CoGa2 (space group P4/mmm) was studied in MACE-MPA-0 (machine-learned potential), where its mean atomic volume equals 14.8 Å³ per atom. chalcopyrite CuGaS$_2$ (-0.75% (001) biaxial strain) was studied in DFT-PBEsol, where its strain energy per atom equals 0.675 meV per atom and its ⟨σ$_∥$⟩ (tension positive) equals -0.793 GPa. Within HSEsol, Na$_2$GeN$_2$ (space group I4/mmm, No. 139) (+0.75% (100) biaxial strain) is found to have a computed energy gap of 1.39 eV. Ga2Al5P7 (space group R3m) was studied in PET-OMat-S+D3(BJ) (machine-learned potential), where its bulk modulus B equals 86 GPa.